Simulation summary

According to GGA-PBEsol, Cs$_2$S$_3$ (space group Cmc2$_1$, #36) has a calculated direct band gap of 1.349 eV.